interstitial H near the Al2O3/Si(001) interface (0.5 Å into the amorphous Al2O3 from interface 1, the upper (001) face of Si against Al2O3, bonded to 1 O at charge +1, bonded to 1 Al at charge -1, Fermi level at the VBM of Si, against H2 molecules) was studied in DFT-HSE06 (remark: one site in one model; its depth differs with its charge; not checked against measurements), where its E_f (q = +1) equals -0.40 eV. Within RPBE//rev-vdW-DF2, OC(O)CCO/Ir(100) (remark: the same calculation in rev-vdW-DF2 missed its lab check) is found to have a formation energy w.r.t. H2O(g) + CH4(g) + H2(g) of 6.03 eV. HCO/Rh(211) (methylcyclopentadienyl precoverage 1.7 nm⁻²) (supercell area of 1.78 nm²) was studied in r2SCAN+rVV10//rev-vdW-DF2 (remark: the same calculation in rev-vdW-DF2 missed its lab check on clean surfaces; the layer rearranges into a lower form than its reference; the slab's lower magnetic state isn't used), where its formation energy w.r.t. CH4(g) + H2O(g) + H2(g) equals 1.08 eV. atomic H adsorbed on Al/Sc-terminated Al3Sc(111) precovered with 6.9 Sc per nm² (1.16 nm² cell) was studied in rev-vdW-DF2 (remark: this method missed its lab check on clean surfaces; the program warned about an electronic state), where its ΔE_form, H2(g) reference equals -1.13 eV and its change in adsorption energy relative to the clean surface (positive = weaker binding) equals -0.69 eV.